[DFT-r2SCAN] Ca23MgTi4O32 (space group Cmmm), (110) surface: E_surf = 0.73 J/m2
[DFT-r2SCAN] GeSiON2 (space group No. 8): heat of formation = -1.24 eV/atom
[DFT (LDA)] Hf8GeTe7Se32 (space group No. 12): volume = 24.6 Å3/atom
[DFT-r2SCAN] NaRu2O4 (space group Pnma), (100) surface: E_surf = 1.14 J/m2
[r2SCAN, harmonic] La8Rh5Cu (space group I-4): lowest optical phonon frequency ω_opt(Γ) in r2SCAN (< 0 if imaginary) = 42 cm⁻¹, max. phonon frequency at q = 0 (r2SCAN, without NAC) = 140 cm⁻¹, r2SCAN minimum phonon frequency ω_min over cell-doubling modes (< 0 if imaginary) = 28 cm⁻¹, wavenumber of the largest imaginary mode at the r²SCAN level (written as negative, 0 if absent) = 0 cm⁻¹, r²SCAN maximum phonon frequency ω_max = 142 cm⁻¹, avg. phonon freq. (DFT, r2SCAN) = 82 cm⁻¹
[r2SCAN+rVV10] Cs2AsCl5 (space group No. 107): heat of formation = -1.66 eV/atom
[r2SCAN, from the Fermi surface] W3Nb2Ta4 (space group No. 164): directionally averaged Drude plasma energy = 6.80 eV
[r2SCAN+rVV10] indium antimonide-IV(021) surface (space group No. 63): E_surf = 0.48 J/m2
[DFT-r2SCAN] α'-Sr2SiO4 (space group Pnma): heat of formation = -3.29 eV/atom; vs measured: formation enthalpy = -2305 kJ/mol (orthorhombic, 298 K)
[r2SCAN, against HSE06's band edges] ordered Hf0.75Ti0.25O2 (space group No. 121), Sb substituting for Ti: E_C − E_D = 1.39 eV, acceptor level above the VBM = 3.76 eV, ionisation energy of the defect's deepest level with respect to the closer band edge = 1.39 eV, defect emission peak energy = 2.41 eV, defect capture barrier E_b (classical) = 1.29 eV
[DFT-r2SCAN] IrTiHf(103) surface (space group No. 74): E_surf = 2.50 J/m2
[DFT-r2SCAN] PdSr3Li(1-10) surface (space group No. 2): work function Φ = 2.67 eV
[DFT-r2SCAN] CuTaTi (space group No. 129): bulk modulus B = 158 GPa
[DFT-HSE06] Bi2Sr5O2 (space group No. 46): volume = 30.3 Å3/atom
[DFT-r2SCAN] Cs2SiB4O9 (space group No. 5): heat of formation = -2.67 eV/atom
[RPBE] SrPd5Sn3 (space group Cmcm), (113) surface: E_surf = 0.70 J/m2
[DFT-r2SCAN] ZnWO4 (space group P2/c), neutral O vacancy: net moment change per monovacancy (ΔM_vac) = 0.00 μB
[r2SCAN+rVV10] Ta3Te4S2 (space group No. 12): heat of formation = -0.68 eV/atom
[DFT-r2SCAN] NaNi2O4 (space group Pc) (remark: the magnetic order is undecided): maximum local magnetic moment = 0.82 μB, saturation magnetization = 0.00 T, energy of the lowest non-ferromagnetic order relative to the ferromagnetic state = 0.0 meV per magnetic atom
[r2SCANh] InBi7Ge6O24 (space group No. 146): computed bandgap energy = 4.10 eV
[DFT-r2SCAN] BiSbS3 (space group No. 62): optical dielectric constant calculated with r2SCAN = 11.61
[DFT-r2SCAN] monoclinic Cu2SiS3: hydrogenic donor ionization energy E_D = 44.6 meV, effective donor Bohr radius a_D = 16.7 Å, static dielectric constant for point-charge screening = 9.7
[DFT-r2SCAN] Zn2SiO4 (zinc silicate) (space group No. 61), B interstitial: relaxation volume of one B interstitial = 15.9 Å³, change in total magnetization of the cell upon insertion of one B atom = 0.00 μB
[DFT-HSE06] SnHgCu2Se3S (space group No. 8): computed direct gap E_g^dir = 0.43 eV, computed band gap including spin-orbit coupling = 0.38 eV